Q: What does r²SCAN give for an O atom (bonded to 3 Ga; 3.09 Å from the defect) at interstitial H (charge +1; as a hydroxyl; nearest metals Ga at 2.4 Å, Ga at 2.5 Å, Ga at 2.9 Å, Ga at 3.1 Å and Zn at 3.3 Å) in Ga-Zn-O in the amorphous phase (Ga:Zn at. ratio 5:1) (remark: not checked against measurements; a learned potential made the glass; without the cell's charged background, about 0.2 eV higher per unit of positive charge; with the core hole its sign may differ)?
A: The initial-state O 1s binding energy relative to the average for oxygen in the defect-free film is 0.50 eV and the defect-induced initial-state shift in the O 1s binding energy of the same atom is 0.60 eV.

Q: What does PBE0-D3(BJ)/SMD//B3LYP-D4 give for the oxidative attack of ClO⁻ on the Si–Si bond of the SiH(SiH3)F–SiH3 cluster model of Si in water (3 further explicit waters, etchant at 1 mol/L, multistep oxidation) (remark: this method missed its lab check; the change with temperature is unreliable; only the oxidant's O transfer was searched, and its Cl transfer may be much faster)?
A: The log₁₀(k_TST/s⁻¹) per bond (80 °C, [etchant] = 1 M) is 5.7.

Task: estimate the PBE0-D3(BJ) on r2SCAN+rVV10 geometries result for the reaction W-O + H2S → W-SH + H-O of one molecule with one W-O bond in amorphous WO3 (at one 1.93 Å bond picked as typical, with the attacked W bonded to 6 O, and the leaving O to 2 W at an angle of 109° to the bond) (remark: a learned potential made the glass; its cells are open ones, with large voids; the attacked bond doesn't fully break).
Answer: calculated Γ-point electronic gap of the cell in the reaction's final state 3.25 eV

Q: What does rev-vdW-DF2 give for an ordered monolayer of the carboxylic acid C5H10O2 (R-COOH → RCOO* + ½ H2, R = butyl) on bare WC(0001), ending in W (5.47 molecules per nm², 2 per cell) (remark: this kind of calculation missed its lab check; such tilts were far too large; a carboxylate has bent over, and binds through its carbon too)?
A: The tail tilt ⟨θ⟩ from the surface normal is 30 °.

Q: What does r2SCAN+rVV10 give for a stepped Pt(100) surface with a single W adatom at a close-packed step (remark: this method missed its lab check on barriers; the adatom is metastable, as it's lower once it enters or rearranges the surface)?
A: The hopping activation energy along the base of the step is 1.196 eV and the downhill hopping barrier across the step, from the upper edge is 2.255 eV.

Q: What does r²SCAN give for a Zn atom (bonded to 4 O at 1.91 to 2.01 Å) in Ga-Zn-O in the amorphous phase (Ga:Zn at. ratio 2:1) (defect-free, quenched sample 6) (remark: such values missed their lab check; a learned potential made the glass)?
A: The zinc-67 quadrupolar coupling C_Q is -13.0 MHz and the asymmetry parameter of the nuclear quadrupole interaction is 0.86.

Task: estimate the HSE06 at r2SCAN's lattice result for Zr on Ga's site next to interstitial H in β-Ga2O3 (C2/m) (charge 0, at a 6-fold site of Ga, Cs symmetry, local vibrational mode: the 3rd highest of 3).
Answer: vibrational wavenumber in the harmonic approximation using a cell with 80 sites and a single k point 1169 cm^-1

Q: What does r2SCAN+rVV10 give for the reaction AsH3(g) → AsH2* + H* (dissociative adsorption; AsH2 goes to the Al atom and H to the N atom) at two bonded surface atoms (bare Al and bare N) on clean (11-20)-oriented AlN surface (1.07 nm² cell)?
A: The outward dipole moment of the cell at the transition state relative to the unreacted surface is -0.11 e Å and the surface-normal dipole change per cell (outward positive), from the surface before the step to the adsorbed products is -0.33 e Å.

Task: estimate the RPBE//rev-vdW-DF2 result for IrO2 on the (100) surface of iridium (remark: the same calculation in rev-vdW-DF2 missed its lab check on binding energies).
Answer: Gibbs free energy change on adsorption (harmonic) at 200 °C and 10 Pa -2.34 eV, Gibbs free energy change on adsorption (harmonic) at 300 °C and 10 Pa -2.05 eV and Gibbs free energy change on adsorption (harmonic) at 400 °C and 10 Pa -1.77 eV

Q: What does r2SCAN + T-matrix and Boltzmann transport give for Re_{C} in 4H-SiC (P63mc, No. 186) (4H polytype, quasi-cubic (k) C site, charge +1, 2 unpaired electrons, Re relaxed off the site, no free-carrier scattering, averaged over directions) (remark: this method missed its lab check on dopants that give free carriers; the defect's scattering is probably a little low; leaves out scattering by the defect's spin or reorientation; rough, as it's largely extrapolated to long waves)?
A: The κ_L at 300 K with 1 × 10²¹ defects/cm³ is 30.7 W/(m·K).

Q: What does r2SCAN+rVV10 give for the reaction H2Se(g) → SeH* + H* (dissociative adsorption; SeH goes to the Al atom and H to the As atom) at two bonded surface atoms (bare Al and bare As) on clean (110)-oriented AlAs surface (1.36 nm² cell)?
A: The ZPE(TS) − ZPE(adsorbed reactants) is -0.07 eV, the change in zero-point energy from the separated reactants to the transition state is -0.03 eV, the ZPE correction to the pre-reaction adsorption energy is 0.05 eV and the ZPE correction to ΔE_r, separated reactants → product is 0.05 eV.

Task: estimate the r²SCAN result for an O atom (bonded to 1 In and 3 Zn at 1.97 to 2.15 Å) in In-Zn-O in the amorphous phase (In:Zn at. ratio 1:5) (defect-free, quenched sample 5) (remark: such values missed their lab check; a learned potential made the glass).
Answer: ¹⁷O C_Q -2.10 MHz and asymmetry parameter of the nuclear quadrupole interaction 0.60

Task: estimate the PBEsol on r2SCAN geometries result for Ag_{Al} in PtAl2 (Fm-3m, No. 225) (remark: not checked against measurements).
Answer: heat of solution of silver (references: bulk Ag and bulk Al) 1.58 eV

Q: What does PBEsol give for polar orthorhombic (Pca21) Hf0.5Zr0.5O2 with Be on 3.12% of the cation sites and compensating vacancies on 1.56% of the O sites ((001) film at -2% biaxial strain, one quasi-random Zr16Hf15BeO63 cell, uniform polarization reversal with the polar and spacer layers swapping roles) (remark: the same calculation in r2SCAN+rVV10 missed its lab check; real films switch at far lower fields)?
A: The intrinsic coercive field for forward switching, from the steepest slope of the energy path is 10.8 MV/cm and the intrinsic E_c from the steepest slope of the path (backward) is 10.6 MV/cm.

Q: What does B3LYP-D4/C-PCM give for the second intermediate in the aqueous cleavage of the Ge-Ge bond of GeH2(OH)-GeH3 (a cluster model of germanium) by OH⁻ with N(CH3)4⁺ (3 further explicit waters, etchant at 1 mol/L, its parts already together, associative path; at this point: with the bond broken and a new group on the center)?
A: The d(Ge–Ge) for the bond to the leaving group is 4.350 Å.

Q: What does transition-state theory on RPBE with r2SCAN+rVV10's prefactor give for an isolated Co adatom on Cu(111) with 25% Bi in the top layer (remark: not checked against measurements; the added element's arrangement is assumed; the prefactor is assumed, and may be tenfold off)?
A: The k_ex per path, adatom ↔ surface atom (T = 25 °C) is 100 s⁻¹, the k_ex per path, adatom ↔ surface atom (T = 100 °C) is 13000 s⁻¹, the k_ex per path, adatom ↔ surface atom (T = 250 °C) is 3.1e+06 s⁻¹ and the k_ex per path, adatom ↔ surface atom (T = 400 °C) is 6.5e+07 s⁻¹.